La2AlGe in C2 / HSE03 / computed E_gap 0.00 eV
CuGaAl in F-43m / TPSS / density of states within about 0.2 eV of the Fermi energy 0.281 states/eV per atom / average electron speed at the Fermi level 11.82 10⁵ m/s
LaSc2S3 in P-3m1 / r²SCAN / density of states within about 0.2 eV of the Fermi energy 0.516 states/eV per atom / intraband plasma frequency ωp (isotropic average) 5.268 eV / ħω_p,ab 5.100 eV / c-axis Drude plasma frequency 5.590 eV / ⟨ρλ⟩ (orientational average) 12.03 10⁻¹⁶ Ω m² / ρλ perpendicular to the c-axis 12.58 10⁻¹⁶ Ω m²
AgIn2BiS2 in I-4m2 / MACE-MPA-0 (machine-learned potential) / C44 20.70 GPa / Voigt-Reuss-Hill Poisson ratio ν_VRH 0.381 / polycrystalline longitudinal sound velocity 3.297 km/s / transverse sound velocity vt of the polycrystalline aggregate 1.448 km/s / θD^el 157.3 K
Ga3AlN3Sb in Amm2 / PBEsol / frequency of the lowest Γ-point optical mode (negative values denote imaginary frequencies) 54.10 cm⁻¹
CaLa2PtO in P4/mmm / WC / computed E_gap 0.00 eV
Li3MoS3F3 in R3 / HSE06 / atomic volume 15.4 Å³ per atom
Li2PdGa in F-43m / optB88-vdW / density of states within about 0.2 eV of the Fermi energy 0.370 states/eV per atom / average electron speed at the Fermi level 8.404 10⁵ m/s